Calculated properties

Formula & Space group & Theory & Formation energy [eV/atom] & measured \\
\hline
monoclinic aluminum(III) oxide & C2/c & r2SCAN & -3.29 & Al2O3 (phase not stated): formation enthalpy = -3.474 eV/atom (298.15 K) \\
Ba2NpRuO6 & Fm-3m & r2SCAN & -2.77 & - \\
rhombohedral AuTl$_{5}$Sb$_{2}$ & R$\bar{3}$m & r²SCAN+rVV10 & -0.02 & - \\
monoclinic ordered Cs$_{1.5}$Rb$_{0.5}$MgPb & Pm & r2SCAN & -0.24 & - \\
tetragonal Rh$_{2}$HfAl & I4/mmm & r2SCAN & -1.09 & - \\
tetragonal Rh$_{5}$Cu$_{2}$SiB$_{2}$ & P4/mbm & r2SCAN & -0.39 & - \\
YMgRh4Ga2 & P4/mmm & r2SCAN & -0.78 & - \\
monoclinic CoNi$_{2}$RhIr & P2$_{1}$/m & r2SCAN & 0.02 & - \\
orthorhombic RbAc$_{2}$CuS$_{4}$ & Cmcm & r²SCAN+rVV10 & -1.93 & - \\
orthorhombic EuLu$_{2}$O$_{4}$ & Pnma & r2SCAN & -3.62 & - \\
C2H2AgClN2S2 & P212121 & r²SCAN+rVV10 & -0.06 & - \\
triclinic KZnPd$_{2}$F$_{8}$ & P$\bar{1}$ & r2SCAN & -1.96 & - \\
Ni5Cu & P4/mmm & r2SCAN & 0.02 & - \\
monoclinic NbW$_{2}$Mo$_{8}$ & C2/m & r2SCAN & -0.04 & - \\
La2CoSi & Amm2 & r2SCAN & -0.38 & - \\
monoclinic Na$_{2}$NpHfS$_{4}$ & P2/m & r2SCAN & -1.76 & - \\
tetragonal Ti$_{3}$PdC & I4/mcm & r2SCAN & -0.69 & - \\
orthorhombic WIr$_{2}$ & Cmcm & r2SCAN & -0.27 & - \\
triclinic C$_{15}$H$_{16}$O$_{5}$ & P$\bar{1}$ & r²SCAN+rVV10 & -0.30 & - \\
tetragonal La$_{2}$AgZn$_{2}$ & P4/mbm & r2SCAN & -0.28 & - \\
cubic La$_{3}$Mn$_{4}$Si$_{4}$ & I$\bar{4}$3m & r2SCAN & -0.53 & - \\
tetragonal TmNi2Si2 & I4/mmm, #139 & r2SCAN & -0.88 & - \\
BaEuSiS4 & P21/m & r²SCAN+rVV10 & -1.87 & - \\
YInGa2S6 & C2/c & r2SCAN & -1.16 & - \\